Task: estimate the r²SCAN+rVV10 result for the reaction Ge-Ge + CH3OH → Ge-OCH3 + H-Ge of one molecule with one Ge-Ge bond in GeSe with an amorphous structure (at one 2.6 Å bond picked as typical, with the attacked Ge bonded to 3 Se and 1 Ge, and the leaving Ge to 2 Se and 1 Ge at angles of 94° and 103° to the bond, in the product) (remark: a learned potential made the glass; the attacked bond doesn't fully break).
Answer: Bader charge of the attacked Ge 1.14 e, Bader charge of the leaving Ge 0.80 e, Bader charge of the molecule's O -1.20 e and Bader charge of the transferred H -0.28 e